Simulation summary

According to r2SCAN+D3(BJ), Zn4Br7Cl (space group Fmm2) has an average distance between Br and its 2 nearest neighbours of 2.416 Å. At the r2SCAN level, Sc3RhIn2 (space group P4/mmm) shows a formation enthalpy of -0.7 eV atom⁻¹. According to r2SCAN, AlGa₄Sb₅ (space group I-4) has an atomic volume of 29 A^3/atom. According to LDA, Al₅AsSb₄ (space group R3m) has an atomic volume of 27 A^3/atom. At the PBEsol level, ZnIr₂Hf (space group P4/mmm) shows a room-temperature resistivity of 9 micro-ohm cm. At the BEEF-vdW level, SnPtZr (space group F-43m) (uniaxial [001] strain of -1.5%) shows an atomic volume of 22 A^3/atom. According to PBEsol, Mg₅S₂Te₃ (space group I-4m2) (+5.4% [110]/[001] shear strain) has a ΔE vs. the undeformed cell of 4.641 meV/atom and a shear stress τ of 0.975 GPa. At the HSE06 level, Zn₂V₆C (space group Immm) (in the V₆Al₂C lattice) shows a theoretical band gap of 0.0 eV. At the r2SCAN level, In₂ZnGeO₆ (space group R-3) (in the ZnIn₂SiO₆ lattice) shows a theoretical band gap of 2.2 eV. According to PET-MAD-S 1.6 (machine-learned potential), Ba₃S₂Se (space group P-3m1) has a lowest zone-centre optic mode frequency (negative when imaginary) of 62.65 1/cm, an orientation-averaged phonon thermal conductivity at 300 K of 4.347 W/(m K), a κ_lat ⊥ c at 300 K of 4.315 W/(m K), a κL along the c axis at 300 K of 4.412 W/(m K) and a κl,avg (300 K, no isotope scattering) of 4.383 W/(m K). According to TASK, Sr₃SeTe₂ (space group P-3m1) has a reciprocal of the direction-averaged inverse hole effective mass of 0.471 m₀. At the PBEsol level, AlZn₂Au₄ (space group I4/mmm) shows a bulk modulus B0 of 129 GPa. According to PBEsol, HgCd₄STe₄ (space group R3m) has a stiffness matrix element C44 of 12.40 GPa, a νH of 0.354, a polycrystalline P-wave velocity of 3.188 km/s, a transverse sound velocity vt of the polycrystalline aggregate of 1.516 km/s and a Debye temperature from elastic wave velocities of 159.6 K. At the LDA+U level, AlVO4 (space group F-43m) (at 3 GPa) shows an atomic volume of 20 A^3/atom. According to r2SCAN+rVV10, Fe₂LaSrO₆ (space group Fm-3m) (remark: doubtful: the cell and its end members may not have kept one structure) has an energy relative to the composition-weighted average of SrFeO₃ and LaFeO₃ in their Pm-3m forms of -45.10 meV/atom. According to PBEsol, CuAg₄Si (space group P4/mmm) has a room-temperature resistivity of 10 micro-ohm cm. At the HSE06 level, ZnCoRuTa (space group F-43m) (remark: doubtful: it includes the strain energy of another functional's geometry) shows a formation enthalpy of -0.3 eV atom⁻¹. According to r2SCAN, InNi₂CoSb (space group P3m1) has a room-temperature resistivity of 18 micro-ohm cm. According to HSEsol, AlNiGe (space group F-43m) (+2.4% strain along the [110] axis, no transverse cell relaxation) has a lowest zone-centre optic mode frequency (negative when imaginary) of 201.7 1/cm. According to r2SCAN, Sn₂CdMgP₄ (space group I-4) has a bulk modulus B0 of 64 GPa. According to vdW-DF3-opt1, SrTeSO₆ (space group R3) (remark: doubtful) has a reciprocal of the direction-averaged inverse hole effective mass of 3.759 m₀. At the HISS level, ScAg2Zn (space group Fm-3m) shows a theoretical band gap of 0.0 eV. At the PBEsol level, ZnNa₂GeSe₄ (space group Pc) shows an ε(0) of 11. According to PBEsol, NbW₃ (space group Pmm2) (remark: without LO-TO splitting) has a top zone-centre optical mode of 284 1/cm. At the MACE-MPA-0 (machine-learned potential) level, Zn₂PdRu (space group Fm-3m) shows a formation enthalpy of -0.2 eV atom⁻¹. At the SevenNet-l3i5 (machine-learned potential) level, Ag₂Mn (space group P4/nmm) (remark: not the ground state) shows a formation enthalpy of 0.2 eV atom⁻¹. According to PBEsol, Hg₂Cd₂S₃Se (space group Pmm2) has a G_VRH of 15.76 GPa, an E_Hill of 43.37 GPa, a νH of 0.376, a polycrystalline P-wave velocity of 3.511 km/s, a transverse sound velocity vt of the polycrystalline aggregate of 1.565 km/s and a Debye temperature from elastic wave velocities of 177.8 K. At the MACE-MPA-0 (machine-learned potential) level, Al₃In₅N₈ (space group Cm) shows a lowest zone-centre optic mode frequency (negative when imaginary) of 64.73 1/cm. At the r2SCAN level, Al3GaS4Se2 (space group Cm) (on the lattice of Al3InS4Se2) (remark: without LO-TO splitting) shows a top zone-centre optical mode of 481 1/cm. According to LDA, AlKS₂ (space group I-4m2) (remark: doubtful: it includes the strain energy of another functional's geometry) has a formation enthalpy of -1.4 eV atom⁻¹. According to r2SCAN+SOC, VPdNi2Ge2 (space group P4mm) (at 15 GPa) has an atomic volume of 12 A^3/atom. At the PBEsol level, HgZn4Se3Te2 (space group Imm2) shows an average electron effective mass of 0.05 m₀.